formula & symmetry & case & method & result \\
\hline
HgZnS$_{2}$ & P3m1, #156 & - & rev-vdW-DF2 & lowest optical-branch frequency at the BZ center (negative for an imaginary mode) -26.57 cm⁻¹ \\
Sr$_{2}$NbSnO$_{6}$ & I4/m, #87 & - & MACE-MPA-0 (machine-learned potential) & formation energy -2.62 eV per atom \\
gamma-MoC & P-6m2 & +0.75% shear strain between [1-100] and [11-20] & PBE & D(E) averaged from about 0.2 eV below to about 0.2 eV above E$_{F}$ 0.212 states/eV per atom; mean Fermi speed 5.591 10⁵ m/s; strain energy 0.364 meV per atom; shear component of the stress tensor 1.475 GPa \\
HfCoSi & F$\bar{4}$3m, #216 & same cell size and shape as VCoSi & PET-OMat-S (machine-learned potential) & bulk elastic modulus 278 GPa \\